Relaxed structures from a DFT study of Al(C2H5)3 adsorbed on Al/Ni-terminated NiAl(110) precovered with 2.1 PF3 per nm²

They can include metastable forms and reference structures, such as a clean host or a free molecule. Learned potentials proposed many of the starting structures, and made any amorphous part.

A slab (Al33C6F6H15Ni32P2), relaxed in rev-vdW-DF2 with the first 32 atoms held:
94
Lattice="9.9787 0 0 -3.3262 9.408 0 0 0 27.5" pbc="T T F"
Ni 0 0 6
Al 2.495 0 6
Ni 4.989 0 6
Al 7.484 0 6
Al -0.832 2.352 6
Ni 1.663 2.352 6
Al 4.158 2.352 6
Ni 6.652 2.352 6
Ni -1.663 4.704 6
Al 0.832 4.704 6
Ni 3.326 4.704 6
Al 5.821 4.704 6
Al -2.495 7.056 6
Ni 0 7.056 6
Al 2.495 7.056 6
Ni 4.989 7.056 6
Al 0.832 1.176 8.037
Ni 3.326 1.176 8.037
Al 5.821 1.176 8.037
Ni 8.316 1.176 8.037
Ni 0 3.528 8.037
Al 2.495 3.528 8.037
Ni 4.989 3.528 8.037
Al 7.484 3.528 8.037
Al -0.832 5.88 8.037
Ni 1.663 5.88 8.037
Al 4.158 5.88 8.037
Ni 6.653 5.88 8.037
Ni -1.663 8.232 8.037
Al 0.832 8.232 8.037
Ni 3.326 8.232 8.037
Al 5.821 8.232 8.037
Al 7.491 0.012 10.041
Ni 1.666 2.361 10.022
Al 4.162 2.368 10.043
Al 9.142 2.35 10.03
Al 5.811 4.696 10.039
Ni 8.296 4.696 10.017
Ni 4.978 7.047 10.002
Ni 5.008 0.039 10.058
Ni 6.632 2.34 10.069
Al 0.832 4.724 10.082
Ni 3.312 4.717 10.063
Al 2.465 7.042 10.07
Al -2.49 7.074 10.078
Ni -0.01 7.055 10.111
Ni -3.303 9.399 10.068
Al -0.842 9.398 10.081
Ni 3.354 1.227 11.947
Ni 6.616 5.864 11.948
Ni 3.318 8.261 11.924
Ni 8.327 1.191 11.952
Ni -0.037 3.497 11.956
Ni 4.962 3.529 12.007
Al 0.832 1.217 12.122
Al 2.485 3.529 12.124
Al -0.89 5.824 12.086
Al 4.171 5.891 12.116
Al 5.753 8.225 12.086
Al 0.829 8.302 12.068
Al 7.46 3.53 12.159
Ni 1.613 5.911 12.228
Ni -1.693 8.237 12.234
Al 5.854 1.196 12.508
P 1.622 6.022 14.301
P -1.871 8.108 14.303
H 8.145 0.603 14.415
Al 5.051 2.977 14.447
H 2.365 9.331 14.435
C 6.008 0.953 14.686
H 2.906 1.677 14.696
H 2.487 3.368 14.763
F -1.599 6.717 15.021
F 1.185 7.365 15.045
F 6.712 8.41 15.007
H 7.307 4.12 15.141
F 2.983 5.855 15.102
C 7.447 0.919 15.208
C 3.212 2.633 15.156
F 0.753 5.039 15.188
H 5.59 6.049 15.192
F -1.004 8.989 15.293
H 5.31 1.154 15.528
H 7.79 1.901 15.557
C 6.308 4.016 15.602
H 7.556 0.203 16.04
C 5.793 5.387 16.05
H 6.461 3.378 16.495
H 4.857 5.301 16.618
C 3.081 2.56 16.683
H 6.521 5.908 16.693
H 2.061 2.283 16.998
H 3.762 1.809 17.116
H 3.32 3.525 17.156

A slab (Al33C6F6H15Ni32P2), relaxed in rev-vdW-DF2 with the first 32 atoms held:
94
Lattice="9.9787 0 0 -3.3262 9.408 0 0 0 27.5" pbc="T T F"
Ni 0 0 6
Al 2.495 0 6
Ni 4.989 0 6
Al 7.484 0 6
Al -0.832 2.352 6
Ni 1.663 2.352 6
Al 4.158 2.352 6
Ni 6.652 2.352 6
Ni -1.663 4.704 6
Al 0.832 4.704 6
Ni 3.326 4.704 6
Al 5.821 4.704 6
Al -2.495 7.056 6
Ni 0 7.056 6
Al 2.495 7.056 6
Ni 4.989 7.056 6
Al 0.832 1.176 8.037
Ni 3.326 1.176 8.037
Al 5.821 1.176 8.037
Ni 8.316 1.176 8.037
Ni 0 3.528 8.037
Al 2.495 3.528 8.037
Ni 4.989 3.528 8.037
Al 7.484 3.528 8.037
Al -0.832 5.88 8.037
Ni 1.663 5.88 8.037
Al 4.158 5.88 8.037
Ni 6.653 5.88 8.037
Ni -1.663 8.232 8.037
Al 0.832 8.232 8.037
Ni 3.326 8.232 8.037
Al 5.821 8.232 8.037
Al 2.482 0.003 10.041
Al 4.141 2.332 10.039
Ni 1.647 2.354 10.021
Ni -1.671 4.74 10.039
Al 0.82 4.712 10.024
Ni 3.324 4.688 10.01
Al 2.49 7.047 10.044
Ni -0.009 0.023 10.058
Al 7.489 0.029 10.069
Ni 6.657 2.356 10.056
Al 9.124 2.354 10.082
Al 5.825 4.733 10.079
Ni -0.004 7.09 10.073
Ni 5.01 7.06 10.055
Al 7.473 7.061 10.118
Ni 1.63 9.363 10.076
Ni 4.943 3.503 11.92
Ni 0.002 3.592 11.947
Ni 1.627 5.858 11.949
Ni 3.321 8.23 11.917
Ni 3.265 1.133 12.013
Ni -1.623 8.318 12.006
Al 0.822 1.229 12.117
Al 5.752 1.187 12.078
Al 7.473 3.572 12.061
Al -0.844 5.913 12.139
Al 4.072 5.883 12.085
Al 5.819 8.262 12.1
Al 2.478 3.522 12.152
Ni 8.269 1.212 12.253
Ni 6.575 5.895 12.284
Al 0.882 8.203 12.497
P 8.186 1.359 14.325
P 6.304 5.669 14.34
Al 2.904 0.293 14.372
H 2.377 8.323 14.417
H 1.528 5.989 14.53
C 1.302 8.16 14.63
H 2.279 3.487 14.727
F 5.348 4.533 14.899
H 4.529 2.248 14.967
F 7.087 2.259 15.041
H -1.764 7.628 14.995
F -0.554 1.933 15.135
H -2.809 9.02 15.108
F 7.95 0.068 15.218
C 1.099 6.753 15.202
F 5.691 6.83 15.228
F 7.545 5.324 15.272
H 0.037 6.501 15.337
C 3.6 1.863 15.411
C -1.799 8.665 15.358
H 1.151 8.891 15.455
C 2.617 3.004 15.667
H 1.703 2.661 16.177
H 1.596 6.645 16.181
H 3.062 3.807 16.277
H 3.888 1.412 16.383
C -1.609 8.693 16.883
H -0.618 8.315 17.184
H 1.624 0.305 17.285
H -2.359 8.069 17.397

A slab (Al33C6F6H15Ni32P2), relaxed in rev-vdW-DF2 with the first 32 atoms held:
94
Lattice="9.9787 0 0 -3.3262 9.408 0 0 0 27.5" pbc="T T F"
Ni 0 0 6
Al 2.495 0 6
Ni 4.989 0 6
Al 7.484 0 6
Al -0.832 2.352 6
Ni 1.663 2.352 6
Al 4.158 2.352 6
Ni 6.652 2.352 6
Ni -1.663 4.704 6
Al 0.832 4.704 6
Ni 3.326 4.704 6
Al 5.821 4.704 6
Al -2.495 7.056 6
Ni 0 7.056 6
Al 2.495 7.056 6
Ni 4.989 7.056 6
Al 0.832 1.176 8.037
Ni 3.326 1.176 8.037
Al 5.821 1.176 8.037
Ni 8.316 1.176 8.037
Ni 0 3.528 8.037
Al 2.495 3.528 8.037
Ni 4.989 3.528 8.037
Al 7.484 3.528 8.037
Al -0.832 5.88 8.037
Ni 1.663 5.88 8.037
Al 4.158 5.88 8.037
Ni 6.653 5.88 8.037
Ni -1.663 8.232 8.037
Al 0.832 8.232 8.037
Ni 3.326 8.232 8.037
Al 5.821 8.232 8.037
Ni 1.639 2.337 10.001
Al 0.826 4.71 10.025
Ni 8.306 4.724 10.02
Al -2.486 7.075 10.044
Al 2.498 7.062 10.029
Ni 5.001 7.084 10.018
Al 7.486 0.034 10.079
Ni 9.968 0.002 10.077
Al 9.114 2.333 10.069
Al 4.157 2.369 10.077
Ni 6.641 2.359 10.098
Ni 3.343 4.689 10.063
Al 5.797 4.704 10.085
Ni 0.013 7.082 10.059
Al -0.848 9.39 10.064
Ni 1.628 9.391 10.061
Ni 3.286 1.156 11.947
Ni -0.027 3.549 11.928
Ni 1.663 5.902 11.915
Ni 3.287 8.231 11.94
Ni 6.657 5.947 11.959
Al 0.847 1.177 12.127
Al 5.765 1.157 12.079
Al 2.4 3.525 12.072
Al 7.452 3.62 12.076
Al -0.821 5.884 12.13
Al 4.143 5.945 12.098
Ni -1.68 8.218 12.054
Ni 8.267 1.241 12.239
Ni 4.907 3.562 12.242
Al 5.799 8.245 12.152
Al 0.819 8.233 12.546
P 8.283 1.54 14.294
P 4.596 3.565 14.302
Al -1.073 7.505 14.431
H -0.066 4.983 14.518
H 3.08 7.546 14.605
H 1.396 9.32 14.608
C 1.033 8.282 14.718
H -1.793 5.091 14.84
F 3.147 3.888 14.9
F 7.511 2.775 14.951
C -0.827 5.588 15.043
F -0.334 1.817 15.064
H 1.919 6.3 15.076
H 5.825 7.623 15.055
F 4.821 2.25 15.168
F 5.387 4.562 15.246
C 2.167 7.364 15.194
F 7.699 0.45 15.285
H 0.947 0.066 15.536
H 0.337 8.444 15.574
C -2.225 8.413 15.766
C 6.423 7.683 15.983
H 6.578 6.646 16.314
H 2.417 7.545 16.253
C -0.552 5.537 16.559
H 5.788 8.178 16.735
H -1.643 8.395 16.708
H 0.397 6.024 16.83
H -0.491 4.493 16.909
H -1.35 6.027 17.137

A slab (Al33C6F6H15Ni32P2), relaxed in rev-vdW-DF2 with the first 32 atoms held:
94
Lattice="9.9787 0 0 -3.3262 9.408 0 0 0 27.5" pbc="T T F"
Ni 0 0 6
Al 2.495 0 6
Ni 4.989 0 6
Al 7.484 0 6
Al -0.832 2.352 6
Ni 1.663 2.352 6
Al 4.158 2.352 6
Ni 6.652 2.352 6
Ni -1.663 4.704 6
Al 0.832 4.704 6
Ni 3.326 4.704 6
Al 5.821 4.704 6
Al -2.495 7.056 6
Ni 0 7.056 6
Al 2.495 7.056 6
Ni 4.989 7.056 6
Al 0.832 1.176 8.037
Ni 3.326 1.176 8.037
Al 5.821 1.176 8.037
Ni 8.316 1.176 8.037
Ni 0 3.528 8.037
Al 2.495 3.528 8.037
Ni 4.989 3.528 8.037
Al 7.484 3.528 8.037
Al -0.832 5.88 8.037
Ni 1.663 5.88 8.037
Al 4.158 5.88 8.037
Ni 6.653 5.88 8.037
Ni -1.663 8.232 8.037
Al 0.832 8.232 8.037
Ni 3.326 8.232 8.037
Al 5.821 8.232 8.037
Al 7.492 0.008 10.043
Ni 1.67 2.365 10.017
Al 4.159 2.367 10.039
Al 9.141 2.353 10.027
Al 5.804 4.69 10.042
Ni 8.299 4.698 10.01
Ni 4.977 7.043 10.005
Ni 5.009 0.04 10.069
Ni 6.625 2.334 10.079
Al 0.83 4.731 10.079
Ni 3.307 4.72 10.056
Al 2.466 7.045 10.072
Al -2.493 7.075 10.078
Ni -0.008 7.062 10.108
Ni -3.301 9.4 10.065
Al -0.839 9.401 10.091
Ni 8.334 1.194 11.947
Ni 6.604 5.853 11.94
Ni 3.319 8.258 11.928
Ni 3.368 1.238 11.965
Ni -0.034 3.507 11.952
Ni 4.935 3.514 12.015
Al 0.836 1.224 12.108
Al 2.477 3.535 12.109
Al 7.46 3.536 12.143
Al -0.903 5.836 12.074
Al 4.16 5.889 12.131
Al 5.753 8.225 12.088
Al 0.827 8.3 12.083
Ni 1.605 5.922 12.229
Ni -1.705 8.237 12.245
Al 5.872 1.192 12.506
P 1.491 5.885 14.302
P -1.904 8.149 14.317
H 8.258 0.855 14.384
Al 4.725 2.804 14.42
H 2.614 9.298 14.467
H 3.013 1.006 14.738
C 6.094 0.97 14.655
H 2.139 2.515 14.84
F 0.102 5.589 15.022
F 7.449 6.864 14.993
C 7.528 1.2 15.137
H 6.748 4.298 15.08
F 2.319 4.823 15.137
F -2.789 9.214 15.099
C 3.057 2.012 15.184
H 4.821 5.989 15.21
F 1.912 7.138 15.182
H 7.749 2.26 15.324
F -0.636 8.241 15.267
H 5.395 1.11 15.508
C 5.791 4.05 15.572
H 7.735 0.642 16.066
C 5.112 5.335 16.052
H 6.056 3.433 16.453
H 4.203 5.125 16.631
C 3.046 1.909 16.716
H 5.781 5.931 16.694
H 2.163 1.363 17.088
H 3.932 1.378 17.106
H 3.038 2.905 17.185

A slab (Al33C6F6H15Ni32P2), relaxed in rev-vdW-DF2 with the first 32 atoms held:
94
Lattice="9.9787 0 0 -3.3262 9.408 0 0 0 27.5" pbc="T T F"
Ni 0 0 6
Al 2.495 0 6
Ni 4.989 0 6
Al 7.484 0 6
Al -0.832 2.352 6
Ni 1.663 2.352 6
Al 4.158 2.352 6
Ni 6.652 2.352 6
Ni -1.663 4.704 6
Al 0.832 4.704 6
Ni 3.326 4.704 6
Al 5.821 4.704 6
Al -2.495 7.056 6
Ni 0 7.056 6
Al 2.495 7.056 6
Ni 4.989 7.056 6
Al 0.832 1.176 8.037
Ni 3.326 1.176 8.037
Al 5.821 1.176 8.037
Ni 8.316 1.176 8.037
Ni 0 3.528 8.037
Al 2.495 3.528 8.037
Ni 4.989 3.528 8.037
Al 7.484 3.528 8.037
Al -0.832 5.88 8.037
Ni 1.663 5.88 8.037
Al 4.158 5.88 8.037
Ni 6.653 5.88 8.037
Ni -1.663 8.232 8.037
Al 0.832 8.232 8.037
Ni 3.326 8.232 8.037
Al 5.821 8.232 8.037
Al 4.143 2.35 10.026
Ni -1.654 4.732 9.995
Al 0.836 4.719 10.046
Al 5.809 4.724 10.032
Ni 1.65 9.396 10.002
Al 7.483 0.035 10.094
Ni 6.659 2.345 10.062
Al 9.115 2.343 10.08
Ni 1.651 2.375 10.059
Ni 3.321 4.722 10.083
Al 2.481 7.045 10.058
Al -2.491 7.092 10.064
Ni -0.011 7.059 10.077
Ni 4.958 7.063 10.066
Al -0.862 9.388 10.061
Ni 6.649 9.398 10.056
Ni 3.283 1.178 11.921
Ni 4.959 3.535 11.901
Ni -0.019 3.575 11.945
Ni 6.613 5.933 11.925
Ni 1.629 5.882 12.037
Ni 3.278 8.226 11.951
Al 0.763 1.225 12.066
Al 5.719 1.175 12.105
Al 7.438 3.651 12.055
Al -0.848 5.877 12.134
Al 0.839 8.237 12.128
Al 5.74 8.277 12.1
Al 2.485 3.525 12.249
Ni -1.716 8.275 12.222
Ni 8.198 1.301 12.298
Al 4.137 5.894 12.402
H 2.492 2.293 13.984
P 7.948 1.714 14.329
Al 2.362 5.227 14.346
H 5.41 5.505 14.26
P -1.694 8.285 14.294
H 4.901 7.934 14.626
C 2.377 3.157 14.677
C 4.421 5.808 14.662
F 7.148 3.03 14.798
H 1.324 3.076 14.999
F -1.946 6.945 15.111
F -0.386 8.745 15.08
F -2.699 9.178 15.141
F 7.175 0.725 15.302
F 9.193 1.972 15.274
C 4.535 7.175 15.335
H 4.292 5.018 15.428
H 4.383 2.808 15.496
H -0.494 4.883 15.554
H 1.092 6.988 15.723
H 3.57 7.55 15.703
C 3.336 2.844 15.838
C 1.4 5.951 15.924
H 5.24 7.154 16.181
H 3.103 1.862 16.281
C 0.2 5.108 16.38
H 3.268 3.587 16.649
H 2.138 6.019 16.745
H 0.521 4.143 16.801
H -0.388 5.621 17.159

A slab (Al33C6F6H15Ni32P2), relaxed in rev-vdW-DF2 with the first 32 atoms held:
94
Lattice="9.9787 0 0 -3.3262 9.408 0 0 0 27.5" pbc="T T F"
Ni 0 0 6
Al 2.495 0 6
Ni 4.989 0 6
Al 7.484 0 6
Al -0.832 2.352 6
Ni 1.663 2.352 6
Al 4.158 2.352 6
Ni 6.652 2.352 6
Ni -1.663 4.704 6
Al 0.832 4.704 6
Ni 3.326 4.704 6
Al 5.821 4.704 6
Al -2.495 7.056 6
Ni 0 7.056 6
Al 2.495 7.056 6
Ni 4.989 7.056 6
Al 0.832 1.176 8.037
Ni 3.326 1.176 8.037
Al 5.821 1.176 8.037
Ni 8.316 1.176 8.037
Ni 0 3.528 8.037
Al 2.495 3.528 8.037
Ni 4.989 3.528 8.037
Al 7.484 3.528 8.037
Al -0.832 5.88 8.037
Ni 1.663 5.88 8.037
Al 4.158 5.88 8.037
Ni 6.653 5.88 8.037
Ni -1.663 8.232 8.037
Al 0.832 8.232 8.037
Ni 3.326 8.232 8.037
Al 5.821 8.232 8.037
Al 2.494 0.007 10.043
Al 4.155 2.344 10.046
Ni 1.655 2.361 10.023
Al 0.832 4.715 10.046
Ni 3.329 4.691 10.023
Al 2.489 7.047 10.048
Ni -0.008 7.067 10.03
Ni 1.666 9.394 10.022
Al 7.494 0.014 10.088
Ni 9.967 0.018 10.06
Ni 6.662 2.339 10.061
Al 9.136 2.345 10.09
Al 5.832 4.717 10.088
Ni 8.305 4.722 10.059
Ni 4.999 7.045 10.053
Al 7.474 7.048 10.091
Ni 3.321 1.17 11.977
Ni 4.967 3.501 11.961
Ni 0.023 3.569 11.96
Ni 1.661 5.875 11.994
Ni 3.304 8.204 11.956
Ni -1.639 8.272 11.963
Al 0.868 1.194 12.136
Al 5.773 1.159 12.127
Al 7.485 3.531 12.086
Al -0.797 5.897 12.142
Al 4.114 5.868 12.109
Al 5.819 8.235 12.083
Al 2.492 3.521 12.173
Al 0.832 8.234 12.193
Ni 8.311 1.183 12.253
Ni 6.647 5.886 12.259
P 8.292 1.161 14.338
P 6.597 5.867 14.331
H 2.104 5.863 14.609
H 4.221 3.293 14.823
H 0.609 7.902 14.995
F 6.944 1.431 15.132
F 5.197 6.159 15.097
F 5.375 9.244 15.119
F 9.207 2.155 15.163
F 6.95 4.554 15.153
F 7.466 6.867 15.196
H 2.315 8.315 15.272
H 2.575 2.978 15.398
C 1.868 6.2 15.643
C 1.488 7.684 15.636
C 3.638 2.942 15.694
H 3.899 1.877 15.827
H 0.996 5.581 15.936
H 1.23 8.049 16.643
Al 3.399 5.702 16.812
C 3.913 3.796 16.941
H 4.98 3.722 17.219
H 4.212 8.023 17.488
H 3.368 3.37 17.805
H 6.303 6.599 17.86
C 4.16 7.059 18.027
C 5.531 6.721 18.637
H 3.427 7.236 18.837
H 5.502 5.779 19.206
H 5.891 7.504 19.324

A slab (Al32F6Ni32P2), relaxed in rev-vdW-DF2 with the first 32 atoms held:
72
Lattice="9.9787 0 0 -3.3262 9.408 0 0 0 27.5" pbc="T T F"
Ni 0 0 6
Al 2.495 0 6
Ni 4.989 0 6
Al 7.484 0 6
Al -0.832 2.352 6
Ni 1.663 2.352 6
Al 4.158 2.352 6
Ni 6.652 2.352 6
Ni -1.663 4.704 6
Al 0.832 4.704 6
Ni 3.326 4.704 6
Al 5.821 4.704 6
Al -2.495 7.056 6
Ni 0 7.056 6
Al 2.495 7.056 6
Ni 4.989 7.056 6
Al 0.832 1.176 8.037
Ni 3.326 1.176 8.037
Al 5.821 1.176 8.037
Ni 8.316 1.176 8.037
Ni 0 3.528 8.037
Al 2.495 3.528 8.037
Ni 4.989 3.528 8.037
Al 7.484 3.528 8.037
Al -0.832 5.88 8.037
Ni 1.663 5.88 8.037
Al 4.158 5.88 8.037
Ni 6.653 5.88 8.037
Ni -1.663 8.232 8.037
Al 0.832 8.232 8.037
Ni 3.326 8.232 8.037
Al 5.821 8.232 8.037
Al 2.497 0.009 10.045
Al 4.156 2.341 10.043
Ni 1.659 2.365 10.023
Al 0.834 4.713 10.045
Ni 3.331 4.69 10.026
Al 2.493 7.045 10.043
Ni -0.005 7.069 10.023
Ni 1.668 9.394 10.026
Al 7.494 0.009 10.088
Ni 9.97 0.019 10.059
Ni 6.664 2.334 10.062
Al 9.136 2.344 10.087
Al 5.83 4.713 10.088
Ni 8.307 4.723 10.059
Ni 5.001 7.038 10.061
Al 7.473 7.048 10.087
Ni 3.327 1.176 11.984
Ni 4.963 3.487 11.957
Ni 0.02 3.563 11.96
Ni 1.664 5.88 11.984
Ni 3.3 8.191 11.957
Ni -1.643 8.267 11.96
Al 0.876 1.195 12.127
Al 5.781 1.156 12.131
Al 7.481 3.536 12.081
Al -0.788 5.899 12.127
Al 4.118 5.861 12.131
Al 5.818 8.24 12.081
Ni 8.313 1.179 12.243
Al 2.493 3.527 12.186
Ni 6.65 5.884 12.243
Al 0.829 8.231 12.186
P 8.329 1.23 14.327
P 6.666 5.934 14.327
F -0.291 1.025 15.119
F 7.867 2.546 15.088
F -1.957 5.718 15.12
F 6.213 7.253 15.088
F 7.455 0.21 15.161
F 5.784 4.92 15.161
